Relaxed structures from a DFT study of Ir on Ga's site in Ga7AlAs8 (F-43m)

They can include metastable forms and reference structures, such as a clean host or a free molecule. Learned potentials proposed many of the starting structures, and made any amorphous part.

A periodic cell (Al8As64Ga55Ir, charge -1, atomic moments summing to 0.7 μB), relaxed in r2SCAN:
128
Lattice="-11.3396 0 11.3396 0 11.3396 11.3396 -11.3396 11.3396 0" pbc="T T T"
Ga -2.821 2.818 0.02
Ga -5.661 5.665 0.008
Ga -8.496 8.504 0.023
Ir -11.297 11.274 0.04
As -1.368 1.372 1.343
As -4.25 4.25 1.418
As -7.071 7.072 1.424
As -9.89 9.932 1.417
Ga -2.807 0.031 2.81
Ga -5.665 2.837 2.837
Ga -0.025 2.805 2.812
Ga -8.497 5.667 2.842
Ga -2.835 5.665 2.835
Ga -11.314 8.524 2.831
Ga -5.665 8.496 2.841
Ga -8.492 11.322 2.854
As -4.247 1.418 4.25
As -1.416 4.247 4.249
As -12.748 9.935 4.242
As -9.922 12.756 4.246
As -7.084 4.248 4.258
As -9.916 7.083 4.262
As -4.25 7.078 4.256
As -7.07 9.913 4.273
Ga -5.668 0.01 5.669
Ga -8.504 2.834 5.672
Ga -2.837 2.837 5.67
Ga -11.333 5.667 5.674
Al -5.668 5.665 5.672
Ga -0.006 5.67 5.665
Ga -14.164 8.517 5.66
Ga -8.496 8.496 5.679
Ga -2.837 8.5 5.666
Al -11.333 11.342 5.664
As -7.092 1.415 7.091
As -9.925 4.245 7.094
As -4.255 4.252 7.091
As -12.755 7.09 7.085
As -7.083 7.076 7.095
As -1.416 7.089 7.086
As -15.592 9.924 7.084
As -9.919 9.925 7.085
As -4.258 9.918 7.08
As -12.753 12.756 7.085
As -7.084 12.764 7.084
As -9.92 15.601 7.088
Ga -8.531 0.013 8.522
Ga -5.676 2.834 8.506
Ga -14.169 5.668 8.51
Ga -8.506 5.662 8.507
Ga -2.837 5.673 8.502
Ga -17.018 8.516 8.512
Ga -11.333 8.505 8.504
Ga -5.668 8.501 8.502
Ga -0.02 8.535 8.517
Ga -14.178 11.346 8.504
Ga -8.499 11.34 8.502
Ga -2.838 11.334 8.496
Ga -11.342 14.181 8.503
As -12.758 4.243 9.924
As -7.103 4.237 9.93
As -15.593 7.09 9.922
As -9.924 7.083 9.925
As -4.241 7.1 9.925
As -18.437 9.928 9.927
As -12.758 9.924 9.921
As -7.08 9.927 9.922
As -1.367 10.017 9.932
As -15.597 12.756 9.928
As -9.919 12.762 9.921
As -4.246 12.763 9.916
As -12.754 15.601 9.926
As -7.087 15.603 9.92
As -9.926 18.449 9.926
As -10.01 1.338 9.964
Ga -8.548 2.791 11.33
Al -11.341 5.659 11.336
Ga -5.671 5.67 11.33
Ga -14.177 8.506 11.344
Ga -8.502 8.507 11.332
Ga -2.797 8.553 11.319
Al -17.021 11.34 11.343
Ga -11.339 11.343 11.338
Al -5.656 11.346 11.332
Ga -14.178 14.181 11.336
Ga -8.499 14.181 11.341
Al -11.335 17.026 11.338
As -12.743 18.452 12.749
As -9.932 4.239 12.754
As -12.755 7.082 12.752
As -7.085 7.088 12.753
As -15.598 9.925 12.758
As -9.92 9.925 12.756
As -4.238 9.938 12.751
As -18.437 12.751 12.759
As -12.758 12.762 12.757
As -7.079 12.757 12.751
As -15.592 15.603 12.757
As -9.922 15.601 12.754
Ga -8.512 5.663 14.164
Ga -11.346 8.506 14.171
Ga -5.657 8.516 14.16
Ga -14.179 11.341 14.175
Ga -8.5 11.347 14.172
Ga -17.02 14.178 14.165
Ga -11.336 14.182 14.174
Ga -14.166 17.035 14.161
As -9.923 7.088 15.587
As -12.759 9.926 15.593
As -7.081 9.925 15.588
As -15.598 12.765 15.588
As -9.925 12.758 15.591
As -18.427 15.6 15.591
As -12.759 15.606 15.586
As -15.591 18.437 15.59
Ga -8.509 8.513 17.008
Ga -17.004 11.34 17.012
Al -11.343 11.343 17.012
Ga -19.85 14.177 17.003
Ga -14.175 14.183 17.004
Al -17.009 17.018 17.006
As -9.924 9.926 18.423
As -12.766 12.761 18.417
As -15.593 15.602 18.422
As -18.425 18.435 18.423
Ga -17.005 14.18 19.846
Ga -11.34 14.15 19.858
Ga -19.852 17.03 19.851

A periodic cell (Al8As64Ga55Ir, charge +1, atomic moments summing to 0.7 μB), relaxed in r2SCAN:
128
Lattice="-11.3396 0 11.3396 0 11.3396 11.3396 -11.3396 11.3396 0" pbc="T T T"
As -1.371 1.364 1.365
As -4.243 4.246 1.418
As -7.087 7.093 1.421
As -9.957 9.96 1.387
Ga -8.5 5.666 2.834
As -4.245 1.421 4.247
As -1.418 4.246 4.244
As -9.914 7.091 4.25
As -7.08 4.252 4.253
As -4.249 7.083 4.253
As -12.751 9.926 4.261
As -7.085 9.917 4.252
As -9.923 12.758 4.26
Al -5.666 5.669 5.668
Ga -14.178 8.503 5.673
Ga -8.503 8.503 5.679
Al -11.335 11.341 5.679
Ga -14.17 14.173 5.672
As -7.086 1.423 7.087
As -9.914 4.251 7.088
As -4.252 4.254 7.083
As -12.752 7.091 7.087
As -7.081 7.083 7.086
As -1.418 7.097 7.092
As -15.586 9.929 7.091
As -9.92 9.922 7.088
As -4.246 9.918 7.09
As -12.752 12.759 7.087
As -7.089 12.757 7.088
As -9.924 15.594 7.088
Ga -8.505 5.674 8.507
Ga -11.334 8.506 8.508
Ga -5.674 8.504 8.507
Ga -14.167 11.346 8.509
Ga -8.507 11.338 8.507
Ga -17.002 14.174 8.505
Ga -11.342 14.177 8.508
Ga -14.172 17.007 8.503
As -12.756 4.262 9.918
As -7.085 4.253 9.915
As -15.59 7.091 9.924
As -9.923 7.084 9.922
As -4.247 7.092 9.917
As -18.417 9.928 9.923
As -12.753 9.923 9.923
As -7.087 9.923 9.922
As -15.59 12.759 9.923
As -9.921 12.761 9.922
As -4.263 12.762 9.92
As -12.753 15.6 9.923
As -7.088 15.595 9.923
As -9.92 18.423 9.921
As -9.96 1.386 9.961
As -1.388 9.966 9.964
Al -11.338 5.673 11.336
Ga -14.168 8.506 11.34
Ga -8.508 8.507 11.333
Al -16.999 11.342 11.339
Ga -11.337 11.343 11.338
Al -5.677 11.343 11.336
Ga -14.168 14.176 11.334
Ga -8.507 14.178 11.342
Ga -17.007 17.012 11.345
Al -11.336 17.011 11.338
Ga -19.836 14.184 11.36
Ga -14.18 19.842 11.366
As -9.919 4.262 12.754
As -12.752 7.084 12.752
As -7.088 7.091 12.751
As -15.588 9.922 12.754
As -9.922 9.923 12.753
As -4.264 9.925 12.755
As -18.415 12.76 12.752
As -12.754 12.761 12.755
As -7.085 12.76 12.753
As -15.588 15.593 12.751
As -9.92 15.6 12.756
As -12.755 18.421 12.756
Ga -14.168 5.672 14.169
Ga -16.997 8.504 14.172
Ga -11.341 8.506 14.167
Ga -14.17 11.339 14.168
Ga -8.508 11.347 14.166
Ga -19.835 11.367 14.179
Ga -22.652 14.174 14.168
Ga -17.006 14.186 14.177
Ga -11.334 14.178 14.168
Ga -5.67 14.172 14.171
Ga -19.837 17.015 14.178
Ga -14.179 17.011 14.177
Ga -17.013 19.84 14.179
Ga -11.361 19.841 14.179
Ga -14.175 22.653 14.175
As -9.924 7.091 15.588
As -12.753 9.924 15.587
As -7.09 9.929 15.585
As -15.588 12.759 15.585
As -9.922 12.76 15.589
As -18.425 15.597 15.592
As -12.753 15.595 15.587
As -15.591 18.43 15.593
Ga -14.168 8.507 17
Al -11.339 11.343 16.997
Ga -17.004 11.355 17.009
Ga -19.838 14.184 17.012
Ga -14.181 14.187 17.001
Ga -8.503 14.173 17.003
Ga -22.671 17.011 17.008
Al -17.009 17.014 17.006
Ga -11.345 17.01 17.008
Ga -19.837 19.841 17.003
Ga -17.007 22.671 17.007
As -9.921 9.929 18.414
As -12.753 12.763 18.411
As -15.593 15.6 18.422
As -18.423 18.429 18.423
Ga -14.177 11.374 19.837
Ga -17.014 14.187 19.834
Ga -11.361 14.181 19.838
Ga -19.838 17.012 19.837
Ga -14.18 17.016 19.836
Ga -17.006 19.843 19.838
Ga -22.65 19.851 19.843
Ga -19.839 22.659 19.839
Ga -14.172 14.176 22.651
Ga -17.006 17.01 22.671
Ga -19.839 19.845 22.656
Ir -22.665 22.671 22.671

A periodic cell (Al4As32Ga27Ir, charge +2), relaxed in HSE06:
64
Lattice="0 11.3396 0 -11.3396 0 0 0 0 11.3396" pbc="T T T"
Ga -8.508 2.832 0.045
Al -0.011 5.669 0.005
Ga -2.842 8.498 0.028
Al -5.671 11.33 0.005
Ir -0.035 11.304 0.025
As -7.072 1.417 1.413
As -1.368 1.395 1.366
As -9.923 4.268 1.413
As -4.247 4.25 1.42
As -7.09 7.093 1.42
As -1.417 7.085 1.413
As -4.255 9.923 1.413
As -9.945 9.972 1.366
Ga -8.486 0.057 2.848
Ga -5.666 2.841 2.837
Ga -11.282 2.854 2.848
Ga -8.499 5.673 2.837
Ga -2.841 5.68 2.836
Ga -5.66 8.499 2.836
Ga -0.032 8.501 2.836
Ga -2.84 11.308 2.836
As -4.244 1.416 4.239
As -7.086 4.253 4.249
As -1.425 4.251 4.243
As -9.924 7.096 4.239
As -7.089 9.915 4.243
As -9.931 1.409 4.269
As -4.263 7.076 4.258
As -1.417 9.923 4.251
Ga -5.68 0.021 5.675
Ga -8.5 2.84 5.668
Ga -2.842 2.841 5.662
Ga -11.318 5.66 5.675
Al -5.676 5.664 5.672
Ga -8.499 8.498 5.662
Ga -2.841 8.499 5.655
Al -0.01 11.33 5.668
As -7.111 1.422 7.106
As -1.418 1.418 7.069
As -9.918 4.229 7.107
As -4.254 4.253 7.082
As -7.086 7.086 7.082
As -1.425 7.092 7.084
As -9.922 9.922 7.069
As -4.248 9.915 7.084
Ga -2.852 0.056 8.482
Ga -5.673 2.84 8.496
Ga -0.047 2.829 8.506
Ga -8.5 5.668 8.496
Ga -2.841 5.673 8.495
Ga -11.284 8.488 8.482
Ga -5.667 8.499 8.495
Ga -8.51 11.293 8.506
As -4.273 1.41 9.926
As -7.11 4.23 9.914
As -1.417 4.266 9.917
As -9.93 7.067 9.926
As -4.245 7.095 9.919
As -7.073 9.923 9.917
As -1.374 9.965 9.938
As -10.009 1.331 10.008
Ga -2.85 2.852 11.279
Ga -5.679 5.661 11.316
Ga -8.488 8.49 11.279

A periodic cell (Al4As32Ga27Ir, charge +1, net moment 1 μB), relaxed in HSE06:
64
Lattice="0 11.3396 0 -11.3396 0 0 0 0 11.3396" pbc="T T T"
Ga -8.505 2.841 0
Al -0.018 5.665 0.008
Ga -2.854 8.493 0.026
Al -5.682 11.328 0.008
As -1.389 1.326 1.385
As -7.088 1.423 1.407
As -4.244 4.238 1.41
As -9.924 4.256 1.405
As -7.11 7.1 1.411
As -1.43 7.077 1.42
As -4.271 9.917 1.421
As -10.024 9.957 1.383
Ga -8.525 0.043 2.818
Ga -11.302 2.822 2.82
Ga -5.673 2.836 2.833
Ga -8.512 5.672 2.832
Ga -2.847 5.668 2.839
Ga -5.68 8.5 2.838
Ga -0.036 8.492 2.845
Ga -2.853 11.309 2.845
As -4.254 1.417 4.245
As -1.419 4.237 4.236
As -7.092 4.255 4.245
As -9.928 7.092 4.247
As -7.109 9.928 4.237
As -9.936 1.408 4.271
As -4.269 7.079 4.259
As -1.428 9.917 4.262
Ga -5.677 0.017 5.668
Ga -8.505 2.842 5.665
Ga -2.842 2.837 5.665
Ga -11.329 5.669 5.668
Al -5.681 5.663 5.673
Ga -8.51 8.505 5.667
Ga -2.847 8.499 5.669
Al -0.018 11.33 5.675
As -7.095 1.425 7.085
As -1.417 1.423 7.082
As -9.921 4.252 7.086
As -4.254 4.256 7.085
As -7.09 7.091 7.083
As -1.419 7.101 7.098
As -9.924 9.93 7.081
As -4.245 9.927 7.099
Ga -2.828 0.042 8.518
Ga -5.676 2.842 8.496
Ga -0.008 2.841 8.495
Ga -8.505 5.673 8.496
Ga -2.84 5.673 8.503
Ga -11.304 8.518 8.516
Ga -5.673 8.506 8.503
Ga -8.505 11.338 8.495
As -9.951 1.395 9.941
As -4.279 1.411 9.928
As -7.095 4.252 9.914
As -1.415 4.255 9.915
As -9.936 7.068 9.929
As -4.255 7.09 9.92
As -7.091 9.931 9.915
As -1.389 9.954 10.011
Ir -11.336 0.013 11.326
Ga -2.826 2.819 11.296
Ga -5.677 5.669 11.322
Ga -8.527 8.52 11.296

A periodic cell (Al4As32Ga27Ir), relaxed in HSE06:
64
Lattice="0 11.3396 0 -11.3396 0 0 0 0 11.3396" pbc="T T T"
Al -0.018 5.657 0.013
Ga -2.847 8.492 0.022
Al -5.683 11.323 0.013
As -1.37 1.232 1.368
As -7.102 1.414 1.406
As -9.926 4.239 1.406
As -4.238 4.223 1.404
As -7.117 7.101 1.404
As -1.433 7.068 1.43
As -4.271 9.906 1.43
As -10.109 9.968 1.369
Ga -8.563 0.011 2.792
Ga -11.328 2.777 2.792
Ga -5.677 2.826 2.827
Ga -8.513 5.663 2.828
Ga -2.845 5.65 2.84
Ga -5.69 8.495 2.839
Ga -2.852 11.314 2.848
Ga -0.027 8.487 2.85
As -4.253 1.42 4.248
As -1.409 4.224 4.234
As -7.088 4.252 4.244
As -9.919 7.086 4.248
As -7.116 9.931 4.234
As -9.937 1.402 4.267
As -4.264 7.077 4.258
As -1.435 9.905 4.269
Ga -5.663 0.011 5.659
Ga -8.504 2.836 5.659
Ga -2.834 2.827 5.671
Ga -11.329 5.678 5.659
Al -5.677 5.663 5.672
Ga -8.512 8.506 5.671
Ga -2.845 8.494 5.686
Al -0.017 11.322 5.677
As -7.067 1.429 7.063
As -1.411 1.415 7.094
As -9.911 4.273 7.063
As -4.25 4.253 7.084
As -7.087 7.09 7.084
As -1.409 7.101 7.114
As -9.925 9.929 7.094
As -4.239 9.931 7.113
Ga -8.477 0.014 8.471
Ga -5.663 2.836 8.501
Ga -11.326 2.864 8.47
Ga -8.504 5.678 8.5
Ga -2.834 5.664 8.51
Ga -5.677 8.507 8.51
Ga -2.795 0.013 8.557
Ga -11.327 8.545 8.557
As -9.859 1.483 9.845
As -4.27 1.401 9.934
As -1.411 4.239 9.921
As -7.069 4.271 9.908
As -9.938 7.069 9.934
As -4.25 7.09 9.916
As -7.101 9.929 9.922
As -1.366 9.973 10.099
Ir -11.239 0.1 11.24
Ga -2.794 2.776 11.324
Ga -8.48 2.86 11.319
Ga -5.663 5.677 11.325
Ga -8.564 8.546 11.325

A periodic cell (Al4As32Ga27Ir, charge -1, net moment 1 μB), relaxed in HSE06:
64
Lattice="0 11.3396 0 -11.3396 0 0 0 0 11.3396" pbc="T T T"
Ga -2.829 2.813 0.018
Al -0.015 5.656 0.009
Ga -8.527 8.51 0.016
Ga -2.849 8.491 0.014
Al -5.683 11.325 0.009
As -1.415 1.292 1.322
As -10.05 9.922 1.321
As -7.105 1.412 1.41
As -9.928 4.235 1.41
As -4.26 4.252 1.416
As -7.089 7.08 1.416
As -1.427 7.073 1.428
As -4.266 9.914 1.428
Ga -2.84 0.016 2.819
Ga -5.68 2.826 2.831
Ga -0.029 2.773 2.771
Ga -8.513 5.66 2.831
Ga -2.842 5.661 2.843
Ga -11.326 8.499 2.82
Ga -5.679 8.499 2.842
Ga -8.568 11.311 2.769
As -9.95 1.39 4.233
As -1.412 4.23 4.24
As -7.111 9.929 4.24
As -1.417 9.923 4.231
As -4.258 1.42 4.255
As -7.094 4.245 4.252
As -9.92 7.082 4.255
As -4.254 7.088 4.271
Ga -8.523 2.818 5.647
Ga -5.665 0.009 5.663
Ga -2.833 2.825 5.677
Ga -11.331 5.675 5.662
Al -5.676 5.663 5.671
Ga -8.515 8.508 5.677
Ga -2.822 8.518 5.672
Al -0.016 11.324 5.675
As -7.08 1.42 7.062
As -1.41 1.414 7.104
As -9.919 4.261 7.062
As -4.253 4.253 7.087
As -7.086 7.088 7.086
As -1.403 7.11 7.107
As -9.925 9.93 7.104
As -4.229 9.937 7.107
Ga -8.49 0.027 8.501
Ga -5.669 2.826 8.498
Ga -11.314 2.851 8.5
Ga -8.513 5.671 8.498
Ga -2.827 5.669 8.505
Ga -5.671 8.513 8.505
Ga -2.787 0 8.579
Ga 0.001 8.551 8.578
As -4.268 1.412 9.938
As -9.87 1.471 9.874
As -1.422 4.241 9.925
As -7.069 4.271 9.903
As -9.928 7.07 9.937
As -4.256 7.084 9.911
As -7.099 9.919 9.925
As -1.371 9.966 10.103
Ir -11.256 0.082 11.254
Ga -8.485 2.855 11.311
Ga -5.665 5.676 11.328

A periodic cell (Al4As32Ga27Ir, charge -2, net moment 2 μB), relaxed in HSE06:
64
Lattice="0 11.3396 0 -11.3396 0 0 0 0 11.3396" pbc="T T T"
Ga -2.804 2.784 0.041
Al -0.012 5.656 0.008
Ga -8.555 8.536 0.041
Al -5.683 11.328 0.008
As -1.367 1.308 1.363
As -7.11 1.407 1.415
As -9.932 4.231 1.416
As -4.255 4.251 1.411
As -7.089 7.085 1.411
As -1.417 7.097 1.414
As -4.243 9.922 1.414
As -10.033 9.972 1.363
Ga -2.82 0.032 2.816
Ga -5.679 2.825 2.825
Ga -0.045 2.784 2.799
Ga -8.514 5.661 2.826
Ga -2.83 5.671 2.826
Ga -11.308 8.52 2.816
Ga -5.669 8.51 2.826
Ga -8.556 11.294 2.798
As -9.939 1.4 4.246
As -1.414 4.251 4.25
As -7.089 9.926 4.25
As -1.419 9.921 4.24
As -4.259 1.42 4.254
As -7.093 4.246 4.25
As -9.92 7.081 4.254
As -4.261 7.079 4.254
Ga -5.666 0.011 5.662
Ga -8.518 2.822 5.662
Ga -2.829 2.825 5.673
Ga -11.329 5.674 5.662
Al -5.678 5.662 5.674
Ga -8.515 8.51 5.673
Ga -2.832 8.508 5.664
Al -0.012 11.328 5.677
As -7.076 1.418 7.072
As -1.419 1.407 7.104
As -4.254 4.245 7.089
As -9.922 4.263 7.072
As -7.095 7.086 7.089
As -1.415 7.086 7.085
As -9.932 9.921 7.104
As -4.253 9.925 7.086
Ga -8.507 0.033 8.502
Ga -11.307 2.832 8.503
Ga -5.666 2.822 8.514
Ga -8.519 5.674 8.514
Ga -2.831 5.661 8.51
Ga -5.678 8.509 8.51
Ga -0.044 8.537 8.551
Ga -2.802 11.295 8.552
As -4.251 1.4 9.936
As -9.885 1.454 9.88
As -1.421 4.23 9.927
As -7.077 4.263 9.918
As -9.94 7.089 9.937
As -4.257 7.082 9.916
As -7.109 9.92 9.928
As -1.365 9.974 10.028
Ir -11.26 0.08 11.259
Ga -8.508 2.832 11.302
Ga -5.666 5.674 11.325
Ga -2.818 8.521 11.303

A periodic cell (Al4As32Ga27Ir, charge -4), relaxed in HSE06 with forces of up to 0.11 eV/Å left:
64
Lattice="0 11.3396 0 -11.3396 0 0 0 0 11.3396" pbc="T T T"
Al -0.012 5.652 0.001
Al -5.682 11.322 0.001
Ga -2.819 2.807 0.062
Ga -8.55 8.539 0.072
As -1.373 1.379 1.348
As -10.014 10.008 1.317
As -7.111 1.405 1.412
As -9.932 4.216 1.411
As -4.282 4.294 1.408
As -7.078 7.079 1.416
As -1.406 7.12 1.396
As -4.218 9.924 1.397
Ga -2.788 0.068 2.774
Ga -5.674 2.826 2.819
Ga -0.081 2.8 2.815
Ga -8.514 5.653 2.82
Ga -2.83 5.695 2.807
Ga -5.646 8.507 2.814
Ga -11.254 8.55 2.771
Ga -8.551 11.252 2.786
As -9.937 1.394 4.236
As -4.258 1.417 4.248
As -7.099 4.233 4.249
As -9.913 7.075 4.249
As -7.076 9.907 4.243
As -1.404 9.926 4.203
As -1.431 4.28 4.257
As -4.262 7.072 4.252
Ga -5.689 0.02 5.644
Ga -2.829 8.516 5.627
Ga -8.523 2.813 5.671
Ga -2.832 2.821 5.67
Ga -11.319 5.67 5.654
Al -5.683 5.651 5.671
Ga -8.514 8.504 5.669
Al -0.012 11.322 5.673
As -1.432 7.067 7.045
As -4.282 9.915 7.029
As -7.094 1.399 7.084
As -1.422 1.403 7.107
As -9.942 4.245 7.081
As -4.263 4.231 7.09
As -7.098 7.075 7.088
As -9.934 9.911 7.108
Ga -5.669 2.801 8.52
Ga -8.521 5.656 8.511
Ga -2.833 5.651 8.5
Ga -5.674 8.503 8.496
Ga -0.081 8.507 8.525
Ga -2.82 11.262 8.518
Ga -8.56 0.065 8.557
Ga -11.27 2.764 8.56
As -4.235 1.389 9.935
As -7.091 4.24 9.92
As -1.421 4.218 9.92
As -9.936 7.089 9.931
As -4.26 7.071 9.904
As -7.11 9.91 9.918
As -1.375 9.974 9.944
As -10.024 1.311 10.013
Ir -0.062 0.003 11.319
Ga -8.558 2.768 11.255
Ga -5.69 5.677 11.303
Ga -2.79 8.546 11.252

A periodic cell (Al4As32Ga27Ir, charge -3, net moment 1 μB), relaxed in HSE06:
64
Lattice="0 11.3396 0 -11.3396 0 0 0 0 11.3396" pbc="T T T"
Al -0.01 5.651 0
Ga -8.581 8.551 0.04
Ga -2.79 2.781 0.06
As -10.07 10.038 1.286
As -7.115 1.406 1.408
As -1.347 1.376 1.434
As -9.93 4.224 1.411
As -4.262 4.252 1.406
As -7.09 7.097 1.398
As -1.413 7.101 1.401
As -4.223 9.928 1.393
Ga -2.809 0.049 2.804
Ga -5.682 2.82 2.823
Ga -0.054 2.835 2.845
Ga -8.514 5.666 2.812
Ga -2.834 5.681 2.815
Ga -5.658 8.517 2.806
Ga -11.284 8.551 2.771
Ga -8.58 11.283 2.773
As -9.938 1.404 4.244
As -7.103 4.243 4.245
As -9.923 7.087 4.236
As -4.272 7.078 4.245
As -7.091 9.923 4.228
As -1.416 9.92 4.221
As -4.268 1.416 4.258
As -1.436 4.28 4.271
Ga -2.836 8.508 5.643
Ga -5.68 0.008 5.655
Ga -8.513 2.81 5.669
Ga -2.835 2.817 5.677
Ga -11.318 5.665 5.657
Al -5.684 5.655 5.669
Ga -8.516 8.512 5.659
Al -0.011 11.322 5.668
As -1.436 7.051 7.043
As -7.08 1.402 7.083
As -1.416 1.399 7.105
As -9.928 4.237 7.085
As -4.263 4.233 7.089
As -7.105 7.078 7.08
As -9.932 9.915 7.099
As -4.263 9.921 7.069
Ga -8.541 0.051 8.528
Ga -11.282 2.782 8.543
Ga -5.661 2.801 8.522
Ga -2.839 5.649 8.506
Ga -8.515 5.654 8.512
Ga -5.681 8.5 8.501
Ga -0.055 8.476 8.487
Ga -2.788 11.262 8.542
As -4.226 1.385 9.937
As -7.079 4.243 9.918
As -1.42 4.221 9.922
As -9.939 7.079 9.919
As -4.272 7.065 9.91
As -7.111 9.913 9.919
As -1.347 9.886 9.947
As -9.963 1.347 9.977
Ir -0.107 0.061 11.261
Ga -8.539 2.799 11.269
Ga -5.679 5.665 11.318
Ga -2.808 8.517 11.273
Al -5.683 11.325 11.338

A periodic cell (Al4As32Ga27Ir, charge -2), relaxed in HSE06:
64
Lattice="0 11.3396 0 -11.3396 0 0 0 0 11.3396" pbc="T T T"
Ir -11.302 0.082 0.043
Ga -2.872 2.878 0.023
Ga -8.463 8.452 0.01
As -9.982 9.864 1.234
As -1.485 1.389 1.304
As -7.1 1.403 1.398
As -9.922 4.226 1.402
As -4.285 4.286 1.432
As -7.046 7.053 1.429
As -1.413 7.073 1.418
As -4.243 9.915 1.415
Ga -8.579 11.281 2.73
Ga -2.822 0.043 2.792
Ga -5.68 2.817 2.828
Ga -0.051 2.777 2.758
Ga -8.508 5.65 2.826
Ga -2.831 5.67 2.843
Ga -11.286 8.514 2.773
Ga -5.656 8.503 2.837
As -9.947 1.383 4.208
As -1.407 4.232 4.245
As -9.914 7.08 4.245
As -7.106 9.929 4.226
As -1.397 9.929 4.198
As -4.255 1.415 4.256
As -7.088 4.239 4.25
As -4.242 7.091 4.277
Ga -8.519 2.803 5.637
Ga -5.66 0.005 5.658
Ga -2.821 2.812 5.678
Ga -11.319 5.668 5.656
Al -5.668 5.659 5.672
Ga -8.511 8.507 5.667
Ga -2.798 8.53 5.656
Al -0.003 11.317 5.667
As -7.079 1.405 7.058
As -1.393 1.405 7.11
As -9.919 4.24 7.06
As -4.242 4.244 7.083
As -7.08 7.087 7.081
As -1.39 7.106 7.087
As -9.917 9.923 7.107
As -4.207 9.944 7.1
Ga -8.503 0.043 8.524
Ga -11.277 2.815 8.534
Ga -5.662 2.812 8.49
Ga -8.5 5.648 8.484
Ga -2.814 5.67 8.492
Ga -5.649 8.512 8.492
Ga -0.003 8.542 8.583
Ga -2.746 11.317 8.607
As -9.93 1.378 9.94
As -4.25 1.413 9.934
As -7.07 4.245 9.902
As -1.413 4.239 9.913
As -9.906 7.054 9.919
As -4.243 7.08 9.905
As -7.084 9.909 9.911
As -1.301 9.971 10.125
Ga -8.511 2.817 11.281
Ga -5.663 5.669 11.311
Al -0.003 5.652 11.338
Ga -2.816 8.501 11.327
Al -5.671 11.32 11.337

A periodic cell (Al4As32Ga27Ir, charge -2), relaxed in HSE06:
64
Lattice="0 11.3396 0 -11.3396 0 0 0 0 11.3396" pbc="T T T"
Ga -2.805 2.78 0.038
Al -0.002 5.651 0.001
Ga -8.544 8.538 0.029
Al -5.667 11.319 0.001
As -10.022 10.008 1.32
As -1.41 1.308 1.413
As -7.087 1.405 1.409
As -9.924 4.218 1.406
As -4.245 4.252 1.408
As -7.089 7.081 1.404
As -1.407 7.097 1.404
As -4.241 9.906 1.413
Ga -2.846 0.011 2.842
Ga -5.668 2.826 2.825
Ga -0.035 2.782 2.804
Ga -8.511 5.652 2.819
Ga -2.818 5.673 2.822
Ga -11.291 8.538 2.786
Ga -5.666 8.495 2.826
Ga -8.542 11.297 2.786
As -9.928 1.391 4.244
As -7.086 4.245 4.245
As -1.408 4.25 4.249
As -9.915 7.084 4.236
As -7.086 9.918 4.241
As -1.408 9.913 4.234
As -4.261 1.423 4.266
As -4.25 7.072 4.252
Ga -5.66 0 5.657
Ga -8.509 2.818 5.654
Ga -2.82 2.823 5.677
Ga -11.316 5.67 5.656
Al -5.669 5.657 5.668
Ga -8.506 8.498 5.665
Ga -2.819 8.499 5.658
Al -0.002 11.319 5.673
As -7.059 1.417 7.057
As -1.408 1.399 7.101
As -4.246 4.245 7.086
As -9.914 4.251 7.072
As -7.083 7.078 7.083
As -1.405 7.077 7.08
As -9.919 9.912 7.097
As -4.241 9.917 7.077
Ga -8.473 0.019 8.48
Ga -11.289 2.804 8.512
Ga -5.657 2.818 8.506
Ga -2.815 5.648 8.507
Ga -8.507 5.664 8.506
Ga -5.659 8.496 8.501
Ga -0.032 8.529 8.544
Ga -2.795 11.291 8.545
As -9.859 1.403 9.876
As -4.245 1.396 9.927
As -1.406 4.216 9.927
As -7.069 4.255 9.915
As -9.926 7.081 9.93
As -4.242 7.071 9.911
As -7.086 9.909 9.916
As -1.346 9.977 10.019
Ir -11.313 0.138 11.272
Ga -8.498 2.813 11.294
Ga -5.661 5.671 11.321
Ga -2.807 8.522 11.293

A periodic cell (Al4As32Ga27Ir, charge +2), relaxed in DD-RSH-CAM with forces of up to 0.16 eV/Å left:
64
Lattice="0 11.3396 0 -11.3396 0 0 0 0 11.3396" pbc="T T T"
Ga -8.515 2.824 0.04
Al -0.012 5.668 0.007
Ga -2.836 8.504 0.025
Al -5.672 11.329 0.007
Ir -0.04 11.3 0.029
As -7.071 1.416 1.409
As -1.36 1.392 1.358
As -4.246 4.249 1.419
As -9.924 4.269 1.408
As -7.091 7.094 1.419
As -1.413 7.086 1.41
As -4.254 9.926 1.41
As -9.948 9.98 1.358
Ga -8.489 0.056 2.844
Ga -5.665 2.839 2.836
Ga -11.283 2.851 2.844
Ga -8.5 5.674 2.837
Ga -2.839 5.681 2.835
Ga -5.66 8.5 2.835
Ga -0.028 8.506 2.831
Ga -2.834 11.312 2.83
As -4.242 1.414 4.237
As -1.424 4.25 4.242
As -9.925 7.098 4.237
As -7.09 9.916 4.242
As -9.934 1.406 4.272
As -7.084 4.255 4.251
As -4.266 7.073 4.261
As -1.414 9.927 4.251
Ga -5.68 0.023 5.676
Ga -8.501 2.839 5.67
Ga -2.841 2.84 5.662
Ga -11.317 5.66 5.676
Al -5.677 5.662 5.673
Ga -8.5 8.498 5.662
Ga -2.839 8.5 5.654
Al -0.011 11.329 5.669
As -7.114 1.42 7.11
As -1.413 1.417 7.067
As -9.92 4.226 7.11
As -4.256 4.255 7.081
As -7.085 7.085 7.081
As -1.423 7.093 7.085
As -9.923 9.927 7.067
As -4.246 9.916 7.085
Ga -2.848 0.056 8.485
Ga -5.674 2.839 8.498
Ga -0.042 2.822 8.513
Ga -8.501 5.666 8.497
Ga -2.841 5.674 8.496
Ga -11.284 8.492 8.485
Ga -5.666 8.499 8.496
Ga -8.517 11.298 8.513
As -4.276 1.406 9.93
As -7.114 4.227 9.916
As -1.413 4.268 9.918
As -9.934 7.063 9.93
As -4.243 7.097 9.92
As -7.071 9.928 9.919
As -1.367 9.973 9.941
As -10.022 1.318 10.021
Ga -2.846 2.849 11.28
Ga -5.68 5.66 11.314
Ga -8.491 8.494 11.28
